Computed values

H-covered Si(001)-2×1, loss peak (mostly the Si-H stretch of SiH2 bonded to two Si; the lower in wavenumber of 2 such) in the infrared difference spectrum (after less before, reacting groups only, field normal to the surface, 20 cm-1 line width) of the step H* + H* → H2(g) (with both atoms from the first of two neighbouring top atoms that aren't dimerised (SiH-H and GeH-H); each site atom also has an outer H), 2.4 nm² cell; r²SCAN+rVV10 (remark: the product may have lower forms); band position (harmonic approximation) 2162 cm⁻¹
α-cristobalite SiO2(101) with 4.9 Si-CH3 per nm², band of the antisymmetric C-H stretch of CH3 bonded to Si (16 modes per cell), 1.6 nm² cell; DFT-PBEsol (remark: such values missed their lab check in r2SCAN+rVV10); intensity-weighted average harmonic wavenumber 3050 cm⁻¹
β-Si$_{3}$N$_{4}$(0001) with 6.0 NH$_{2}$/nm² and 6.0 NH/nm², band of the skeletal bend at N bonded to two C and Hf (mixed with the skeletal bend at Hf bonded to five N; 3 modes per cell) at the reacting site after the step N-H* + Hf(NEtMe)4 → N-Hf(NEtMe)3* + HNEtMe, 1.5 nm² cell; DFT-PBEsol (remark: such values missed their lab check in r2SCAN+rVV10; the product may have lower forms); intensity-weighted average harmonic wavenumber 413 cm⁻¹
HfO$_{2}$(-111) (monoclinic, hydroxylated, terminal OH 2.3/nm², bridging OH 2.3/nm²), band of the bend of OH bonded to two Hf (the lower in wavenumber of 2 such; one mode per cell) at the reacting site after the step OH* + aniline → NHPh* + H2O, 1.3 nm² cell; rev-vdW-DF2 (remark: such values missed their lab check in r2SCAN+rVV10; the product may have lower forms); band position (harmonic approximation) 683 cm⁻¹